DFT results

wurtzite aluminum nitride, Ca dopant on an Al site complexed with a Sc dopant on an Al site, charge 0, spin 1/2, about C1 symmetry, nucleus: N with 3 Al at 1.90 to 1.93 Å and 1 Ca at 2.23 Å, with the most spin
functional: DFT-HSE06
¹⁴N isotropic hyperfine coupling constant: 23.4 MHz
dipolar hyperfine coupling T of ¹⁴N (A∥ = A_iso + 2T): 35.7 MHz
e²Qq/h (¹⁴N): 5.12 MHz
asymmetry parameter of the electric-field-gradient (EFG) tensor: 0.01
Voronoi spin population of the atom: 0.751 electrons
integrated s spin density inside the atomic PAW sphere: 0.018 electrons

wurtzite gallium(III) nitride (space group P63mc, hexagonal), Be dopant on a Ga site complexed with a P dopant on a N site, charge 0, spin 1/2, about Cs symmetry, nucleus: N with 1 Be at 1.74 Å and 3 Ga at 1.94 to 1.97 Å, 3.02 Å from the atom with the most spin
functional: DD-PBE0 on HSE06 geometries
¹⁴N isotropic hyperfine coupling constant: 9.04 MHz
dipolar hyperfine coupling T of ¹⁴N (A∥ = A_iso + 2T): 3.97 MHz
Voronoi spin population of the atom: 0.075 electrons

h-BN (space group P63/mmc), B on N's site next to Si on B's site, at the measured lattice, charge 0, spin 1/2, about Cs symmetry, nucleus: N with 3 B at 1.45 to 1.46 Å, 3.18 Å from the atom with the most spin
functional: PBEsol on HSE06 geometries
¹⁴N isotropic hyperfine coupling constant: 2.27 MHz
dipolar hyperfine coupling T of ¹⁴N (A∥ = A_iso + 2T): 0.88 MHz
e²Qq/h (¹⁴N): -0.09 MHz
Voronoi spin population of the atom: 0.016 electrons

beta-silicon nitride (space group P63/m, hexagonal), Pd dopant on a Si site, charge +1, spin 1/2, about Cs symmetry, nucleus: N with 2 Si at 1.75 Å and 1 Pd at 1.98 Å, 1.98 Å from the atom with the most spin
functional: DD-PBE0 on HSE06 geometries
¹⁴N isotropic hyperfine coupling constant: 2.35 MHz
dipolar hyperfine coupling T of ¹⁴N (A∥ = A_iso + 2T): 8.59 MHz
e²Qq/h (¹⁴N): 4.09 MHz
Voronoi spin population of the atom: 0.132 electrons